Simulation summary

We ran PBE on CdZn2Mg3S3Se3 (Cm) and found that its formation enthalpy is -0.99 eV/atom.

We ran HSE06 on the ordered AlP0.75As0.25 (11-20) surface (R3m) (d_slab = 3.9 Å) and found that its theoretical direct gap E_g,dir is 3.012 eV.

When the trigonal barium silicide (11-20) surface (d_slab = 10.1 Å) is calculated with RPBE+D3 (remark: doubtful: it includes the strain energy of another functional's geometry), the surface energy σ is 0.48 J m-2.

When the Al2GaN3 (010) surface (Imm2) (d_slab = 18.7 Å) is calculated with MACE-MPA-0+D3(BJ) (machine-learned potential), the surface energy σ is 2.59 J m-2.

When As at the In position (site 2 of 2) in In2Sn2Au (C222) (dopant: As, 25%) is calculated with vdW-DF-cx, the density of states within about 0.4 eV of the Fermi energy is 0.425 states/eV per atom.

We ran PBE on CaPbH4 (Pmn2_1) and found that its average volume per atom is 13.4 Å³/atom.

When the L10 PtCo (110) surface (d_slab = 7.5 Å) is calculated with PBEsol, the density of states within about 0.2 eV of the Fermi energy is 1.440 states/eV per atom, the DOS spin polarization near E_F is -65.06 % and the maximum site-projected spin moment is 2.058 μ_B.

When a neutral Se monovacancy in Ge4S2SeTe (Pm) (simulation box of 32 atoms) is calculated with LDA, the theoretical largest energy gap near the Fermi level is 0.441 eV and the theoretical ε(lowest unoccupied) − ε(highest occupied) is 0.441 eV.

When the ordered Mg0.5Zn0.5Te (11-20) surface (R3m) (d_slab = 4.4 Å) is calculated with PBEsol, the valence band maximum below the vacuum level is 5.69 eV.

When Al4In4P4Sb3As (Cm) is calculated with SevenNet-l3i5 (machine-learned potential), the speed of sound (longitudinal, polycrystalline) is 4.515 km/s, the transverse wave speed c_T in a polycrystalline solid is 2.433 km/s and the θ_D^el is 268.5 K.

We ran PBEsol on the PdCoSi2 (001) surface (P2_1) (d_slab = 4.6 Å) and found that its surface energy σ is 1.21 J m-2.

We ran r²SCAN on the (110) surface of B2 CoTi (Pm-3m) (16.9 Å film) (remark: doubtful) and found that its density of states within about 0.2 eV of the Fermi energy is 0.578 states/eV per atom, its DOS spin polarization near E_F is 43.74 % and its maximum site-projected spin moment is 1.405 μ_B.